stolzite (lead tungstate), structure relaxed at the r²SCAN level
functional: AFQMC
cohesion energy: 5.88 eV atom⁻¹